Calculated properties

Formula & Symmetry & System & Theory & Result & lab value \\
\hline
KAgTiF6 & P312 & - & r²SCAN & unit-cell parameter a 5.915 angstrom; density 3.311 g/cm^3; mean nearest-neighbour distance 2.030 angstrom & - \\
orthorhombic SnO & Pmn2$_{1}$ & under biaxial strain of +2% in the (001) plane & r2SCAN+rVV10 & unit-cell parameter a 3.369 angstrom; unit-cell edge length b 5.872 angstrom; density 5.824 g/cm^3; mean nearest-neighbour distance 2.118 angstrom; shortest O nearest-neighbour distance 2.118 angstrom; longest O–neighbour distance in the first coordination sphere 2.139 angstrom & unstrained SnO (P4/nmm): density = 6.45 g/cm³ (given as specific gravity) \\
tetragonal InAl$_{2}$BN$_{4}$ & P$\bar{4}$2m & +2.4% [001] uniaxial strain & r²SCAN & unit-cell parameter a 4.349 angstrom; cell length c 4.376 angstrom; density 4.727 g/cm^3; mean nearest-neighbour distance 1.784 angstrom; shortest N nearest-neighbour distance 1.670 angstrom; longest N–neighbour distance in the first coordination sphere 1.670 angstrom & - \\
monoclinic TeSe$_{2}$ & C2/m & - & r2SCAN+D3(BJ) & unit-cell parameter a 8.039 angstrom; unit-cell edge length b 3.944 angstrom; cell length c 5.336 angstrom; density 5.609 g/cm^3; mean nearest-neighbour distance 2.546 angstrom; lattice angle β of the conventional cell 92.31 degrees & - \\